Calculated properties

TS1 for Nb–O cleavage by H3PO4 in the Nb2O5 cluster model NbO(OH)2-ONbO(OH)2 in aqueous solution, 3 further explicit waters, etchant at 1 mol/L, a path on which the metal first binds the new group; at this point: Nb-O forms by ωB97M-V/SMD//B3LYP-D4 → Nb-O Wiberg bond order (bond to the leaving group) 0.72, Wiberg bond index of the forming Nb–O bond 0.07